Computed values

Si(111), with one H on each top Si atom, then modified (H replaced by Br: 0.9 per nm²), recoil ejection of SiBr from the surface, kick along the outward normal to the group SiBr as a whole, which has 3 Si-Si bonds to the surface and whose Si lies 2.26 Å below the highest atom, 1.15 nm² cell at 0 K, one trajectory after a recoil of 18.78 eV by r2SCAN molecular dynamics -> height gain of the SiBr after 9.09 fs 0.52 Å, height gain of the SiBr after 18.56 fs 1.04 Å, height gain of the SiBr after 28.31 fs 1.54 Å, height gain of the SiBr after 38.43 fs 2.02 Å, height gain of the SiBr after 50.73 fs 2.57 Å, height gain of the SiBr after 61.79 fs 3.05 Å